DFT results

DFT (PBEsol) gives B19 VPt (Pmma) (+1.6% uniaxial strain parallel to [010]) a lowest optical-branch frequency at the BZ center (negative for an imaginary mode) of 92.94 cm^-1. WC gives tetragonal Hf₄SiP (I422) a D(E) averaged from about 0.2 eV below to about 0.2 eV above EF of 0.339 states/eV per atom. DFT (PBEsol) gives trigonal SnZn₃SSe₃ (P3m1) a ΔHf of -0.54 eV per atom. TPSS gives Pd2In (Fd-3m) (on the lattice of Ni2In) a D(E) averaged from about 0.2 eV below to about 0.2 eV above EF of 0.591 states/eV per atom. revTPSS predicts that V2MoFe (Fm-3m) (on the lattice of V2CrFe) has a D(E) averaged from about 0.2 eV below to about 0.2 eV above EF of 0.438 states/eV per atom and a largest local magnetic moment (spin contribution) of 0.000 Bohr magnetons. vdW-DF3-opt1 predicts that monoclinic NbRu₂Pt (C2/m) has an average volume per atom of 14.7 Å³/atom. rVV10 predicts that Al2SeSBr2 (P-1) has an average volume per atom of 27.3 Å³/atom. HSE06 hybrid DFT gives orthorhombic Rb₂SICl₃Br₂ (Fmm2) a calculated minimum direct band gap of 2.434 eV. HSE06 hybrid DFT predicts that L12 NbRh₃ ((111) biaxial strain, ε = -1%) (remark: without LO-TO splitting) has a top zone-centre optical mode of 252 cm^-1. PET-OMat-S (machine-learned potential) predicts that tetragonal GeSi₂ (I4₁/amd) ((001) biaxial strain, ε = +0.8%) has an average volume per atom of 21.6 Å³/atom. DFT-LDA predicts that Ga3AlAs2Sb2 (Pmm2) has a ΔHf of -0.23 eV per atom. PBEsol+DMFT predicts that tetragonal BaRh₂GaAs (I4mm) ((100) biaxial strain, ε = -0.5%) has a maximum long-time d-shell magnetic moment in the paramagnetic phase of 0.032 Bohr magnetons, a largest instantaneous d-electron local moment of 1.172 Bohr magnetons and a quasiparticle mass enhancement of 1.067. r2SCAN meta-GGA gives rhombohedral Cd₃Zn₄Te₇ (R3m) a hole effective mass (harmonic mean over directions) of 0.274 m₀. SCAN predicts that monoclinic HfTiSe₄ (P2₁) has an average electron effective mass of 0.75 m₀. HSE03 predicts that monoclinic CsAgAsCl₆ (C2) has a lowest optical-branch frequency at the BZ center (negative for an imaginary mode) of 25.10 cm^-1. SevenNet-0 (machine-learned potential) predicts that monoclinic Ba₂SiF₈ (C2/m) (remark: without LO-TO splitting) has a top zone-centre optical mode of 762 cm^-1. HSE06 hybrid DFT gives rhombohedral LiAgPb₂I₆ (R3) (8 GPa) an average volume per atom of 30.2 Å³/atom. N12-SX predicts that trigonal MgSnSe₂ (P3̄m1) (keeping the MgGeSe₂ lattice) has a calculated minimum direct band gap of 0.592 eV. SevenNet-0+D3(BJ) (machine-learned potential) predicts that rhombohedral MgCd₂Zn₂O₅ (R3m) (remark: without LO-TO splitting) has a top zone-centre optical mode of 574 cm^-1. r2SCAN meta-GGA predicts that tetragonal SrAg₂Zn₂ (I4/mmm) has a lowest optical-branch frequency at the BZ center (negative for an imaginary mode) of 49.40 cm^-1. r2SCAN meta-GGA gives trigonal SrBi₂S₆ (P3̄1m) a lowest optical-branch frequency at the BZ center (negative for an imaginary mode) of 30.74 cm^-1. rVV10 gives cubic MgTiIrZn (F4̄3m) a D(E) averaged from about 0.2 eV below to about 0.2 eV above EF of 0.794 states/eV per atom and an average vF of 3.082 10⁵ m/s. DFT (PBEsol) gives monoclinic InSbF₆ (C2/m) (applied [100]–[010] shear of +2.25%) a strain energy Es of 0.286 meV atom⁻¹ and a stress in shear of 0.224 GPa. PET-OMAD-S (machine-learned potential) gives orthorhombic GeSi₄ (Imma) (remark: without LO-TO splitting) a top zone-centre optical mode of 496 cm^-1.